Simulation summary

Calculations on the point defect Sn_Ge (4-fold site) in orthorhombic Zn4AgLa2Ge3 [C222] (1/9 substitution) with r²SCAN+SOC yield a substitution energy E_sub of -0.1 eV. With DFT (r2SCAN), we obtain for the point defect Si_Al in cubic AlCu4Zr [F-43m] (1/4 substitution) a substitution energy E_sub of 1.1 eV. With DFT-LDA, we obtain for the point defect As_Sb (5-fold site) in a sheet of InSb2S4F (1/8 substitution) (remark: doubtful: it includes the strain energy of another functional's geometry) a substitution energy E_sub of 0.5 eV. Calculations on the point defect Cd_Ti (next to 10 Pd and 4 Ti) in tetragonal Pd5Ti3 [P4/mmm] (1/12 substitution) with DFT (r2SCAN) yield a substitution energy E_sub of 1.4 eV. Calculations on Al substituting for Zn in HfIr2Zn [Fm-3m] (1 in 8) with r²SCAN+SOC (remark: doubtful) yield a substitution energy E_sub of -1.0 eV. With SevenNet-l3i5 (machine-learned potential), we obtain for the point defect Mg_Cu in tetragonal CuKH2 [I-42d] (1/8 substitution) a substitution energy E_sub of 0.1 eV. Calculations on As substituting for Sn in Cu2ZnSnS4 [I-42m] (1 in 4) with hybrid DFT (HSE06) (remark: doubtful: it includes the strain energy of another functional's geometry) yield a substitution energy E_sub of 2.0 eV. With DFT (PBEsol), we obtain for the point defect Hf_Sc (8-fold site) in hexagonal Sc5Si3 [P63/mcm] (1/30 substitution) a substitution energy E_sub of 0.2 eV.